Simulation summary

Al5 As4 N1(0 1 0) (No. 8), 7.7 Å film | r²SCAN+D4 (remark: doubtful: it includes the strain energy of another functional's geometry) | surface energy γ 0.8 J m-2
Nb1 Rh5 Zr6(0 0 1) (No. 71), 20.6 Å film | r2SCAN | surface energy γ 1.6 J m-2